Calculations on Na3AgO2 (space group Ibam) with HSE06 yield a calculated lowest direct bandgap of 2.476 eV.

With r2SCAN, we obtain for BaCaCuAg (space group Amm2) a theoretical density of 4.836 g/cm^3, a mean NN distance of 2.943 Å, a unit-cell edge length a of 4.568 Å, a length of lattice vector b of 4.466 Å, a lattice constant c of 11.74 Å and a mean bond length between the Cu site and its 9 nearest neighbours of 3.175 Å.